When the etch step (*O)Si(CH3)3 + HF(g) + NH3(g) → (*O)SiF(CH3)2 + CH4(g) + NH3(g) (HF replacing CH3, with NH3 as the proton's relay) on (101) surface of α-cristobalite SiO2 bearing 2.4 trimethylsiloxy and 2.4 OH groups per nm² (1.63 nm² cell) is calculated with ωB97M-V//r²SCAN+rVV10 with a CCSD(T) cluster correction (remark: not checked against measurements; a proton is already shared or passed in the adsorbed state), the co-adsorption energy of both molecules before reaction (negative if bound) is -1.28 eV.